DFT results

We ran r2SCAN+rVV10 on monoclinic Co2La10Cs2I17 [C2/m, monoclinic] and found that its magnitude of e²qQ/h at the Co site is 197 MHz and its highest Co NQR frequency is 42.0 MHz.

When monoclinic AuAgTe2S2 [P2/c, monoclinic] is calculated with r2SCAN+rVV10, the magnitude of e²qQ/h at the S site is 23.3 MHz and the highest S NQR frequency is 13.4 MHz.

We ran r2SCAN+rVV10 on KNaY2Cl8 [P2/m] and found that its magnitude of e²qQ/h at the Na site is 2.09 MHz, its highest Na NQR frequency is 1.11 MHz, its zz component of the Y electric-field-gradient tensor in its principal axis system is -7.84 ×10²¹ V/m² and its electric field gradient asymmetry η at the yttrium nucleus is 0.74.

We ran r²SCAN on H-LaBO3 [P21/m] and found that its magnitude of e²qQ/h at the B site is 2.62 MHz and its highest B NQR frequency is 1.31 MHz.

When monoclinic C14H10BrNO2 [Cc, monoclinic] is calculated with r2SCAN+rVV10, the magnitude of e²qQ/h at the Br site is 554 MHz and the highest Br NQR frequency is 277 MHz.

When trigonal CoLaTeO6 [P312, trigonal] is calculated with r2SCAN+U, the magnitude of e²qQ/h at the O site is 5.80 MHz and the highest O NQR frequency is 1.55 MHz.

When orthorhombic AuMgCuO4 [Imma, orthorhombic] is calculated with r2SCAN+U, the magnitude of e²qQ/h at the Mg site is 1.72 MHz and the highest Mg NQR frequency is 0.478 MHz.

We ran r²SCAN on trigonal WZrSrO6 [P-31c, trigonal] and found that its magnitude of e²qQ/h at the Zr site is 17.1 MHz, its highest Zr NQR frequency is 5.14 MHz, its zz component of the W electric-field-gradient tensor in its principal axis system is 0.37 ×10²¹ V/m², its electric field gradient asymmetry η at the tungsten nucleus is 0.00, its zz component of the O electric-field-gradient tensor in its principal axis system is -1.28 ×10²¹ V/m² and its electric field gradient asymmetry η at the oxygen nucleus is 0.92.

When hexagonal RuSc6Ge2 [P-62m, hexagonal] is calculated with r²SCAN, the magnitude of e²qQ/h at the Ge site is 9.32 MHz and the highest Ge NQR frequency is 1.55 MHz.

When orthorhombic Pd8La2As [Amm2, orthorhombic] is calculated with r²SCAN, the magnitude of e²qQ/h at the As site is 31.5 MHz and the highest As NQR frequency is 15.9 MHz.

When trigonal LaSrKCl6 [P-31c, trigonal] is calculated with r2SCAN+rVV10, the magnitude of e²qQ/h at the Sr site is 17.7 MHz, the highest Sr NQR frequency is 2.95 MHz, the zz component of the La electric-field-gradient tensor in its principal axis system is 4.81 ×10²¹ V/m², the electric field gradient asymmetry η at the lanthanum nucleus is 0.00, the magnitude of e²qQ/h at the La site is 23.9 MHz and the highest La NQR frequency is 5.13 MHz.

When rhombohedral ScBaF6 [R-3m, rhombohedral] is calculated with r²SCAN, the magnitude of e²qQ/h at the Sc site is 15.0 MHz, the highest Sc NQR frequency is 3.21 MHz, the zz component of the F electric-field-gradient tensor in its principal axis system is 6.28 ×10²¹ V/m² and the electric field gradient asymmetry η at the fluorine nucleus is 0.39.

We ran r2SCAN+rVV10 on rhombohedral Y8Ge3Te4S [R-3m, rhombohedral] and found that its magnitude of e²qQ/h at the S site is 0.573 MHz and its highest S NQR frequency is 0.286 MHz.

We ran r2SCAN+rVV10 on orthorhombic HgH2SCl2 [Cmc2_1, orthorhombic] and found that its magnitude of e²qQ/h at the S site is 17.1 MHz, its highest S NQR frequency is 9.59 MHz, its zz component of the Cl electric-field-gradient tensor in its principal axis system is 9.70 ×10²¹ V/m², its electric field gradient asymmetry η at the chlorine nucleus is 0.76, its magnitude of e²qQ/h at the Cl site is 19.2 MHz and its highest Cl NQR frequency is 10.5 MHz.

When rhombohedral ZnAuPd2Sc4 [R-3m, rhombohedral] is calculated with r²SCAN, the magnitude of e²qQ/h at the Zn site is 2.77 MHz and the highest Zn NQR frequency is 0.831 MHz.

We ran r²SCAN on tetragonal RuCoLa2Si2 [P-4m2, tetragonal] and found that its magnitude of e²qQ/h at the Co site is 53.4 MHz, its highest Co NQR frequency is 11.5 MHz, its zz component of the Ru electric-field-gradient tensor in its principal axis system is -1.12 ×10²¹ V/m², its electric field gradient asymmetry η at the ruthenium nucleus is 0.00, its magnitude of e²qQ/h at the Ru site is 12.4 MHz and its highest Ru NQR frequency is 3.73 MHz.

We ran r²SCAN on tetragonal Zr2Mg [I4/mmm, tetragonal] and found that its magnitude of e²qQ/h at the Zr site is 8.64 MHz and its highest Zr NQR frequency is 2.59 MHz.

We ran r2SCAN+U+rVV10 on triclinic MnAg2KCl6 [P1, triclinic] and found that its magnitude of e²qQ/h at the Mn site is 3.80 MHz and its highest Mn NQR frequency is 1.10 MHz.

We ran r²SCAN on monoclinic Cs2KMnC6N6 [P2_1/c, monoclinic] and found that its magnitude of e²qQ/h at the K site is 0.861 MHz, its highest K NQR frequency is 0.483 MHz, its zz component of the Mn electric-field-gradient tensor in its principal axis system is 11.7 ×10²¹ V/m², its electric field gradient asymmetry η at the manganese nucleus is 0.32, its magnitude of e²qQ/h at the Mn site is 93.2 MHz and its highest Mn NQR frequency is 27.4 MHz.

When trigonal Ga2AgCu2Sc [P-3m1, trigonal] is calculated with r²SCAN, the magnitude of e²qQ/h at the Cu site is 14.2 MHz, the highest Cu NQR frequency is 7.11 MHz, the zz component of the Ag electric-field-gradient tensor in its principal axis system is -2.45 ×10²¹ V/m², the electric field gradient asymmetry η at the silver nucleus is 0.00, the zz component of the Ga electric-field-gradient tensor in its principal axis system is 9.19 ×10²¹ V/m² and the electric field gradient asymmetry η at the gallium nucleus is 0.00.

When hexagonal In3Au3CuPd2 [P-62m, hexagonal] is calculated with r²SCAN, the magnitude of e²qQ/h at the In site is 128 MHz and the highest In NQR frequency is 20.7 MHz.

When hexagonal TiHfSbAs [P6_3mc, hexagonal] is calculated with r²SCAN, the magnitude of e²qQ/h at the Ti site is 8.44 MHz, the highest Ti NQR frequency is 1.81 MHz, the zz component of the Sb electric-field-gradient tensor in its principal axis system is -4.19 ×10²¹ V/m², the electric field gradient asymmetry η at the antimony nucleus is 0.00, the magnitude of e²qQ/h at the Sb site is 55.1 MHz and the highest Sb NQR frequency is 16.5 MHz.

When monoclinic TiInNiSe3 [P2_1/m, monoclinic] is calculated with r²SCAN, the magnitude of e²qQ/h at the In site is 84.1 MHz, the highest In NQR frequency is 13.9 MHz, the zz component of the Ti electric-field-gradient tensor in its principal axis system is -2.56 ×10²¹ V/m², the electric field gradient asymmetry η at the titanium nucleus is 0.20, the magnitude of e²qQ/h at the Ti site is 15.3 MHz and the highest Ti NQR frequency is 3.26 MHz.

We ran r²SCAN on trigonal In6NiMgSr2 [P-3m1, trigonal] and found that its magnitude of e²qQ/h at the Mg site is 2.40 MHz, its highest Mg NQR frequency is 0.719 MHz, its zz component of the Ni electric-field-gradient tensor in its principal axis system is 0.13 ×10²¹ V/m², its electric field gradient asymmetry η at the nickel nucleus is 0.00, its magnitude of e²qQ/h at the Ni site is 0.499 MHz and its highest Ni NQR frequency is 0.250 MHz.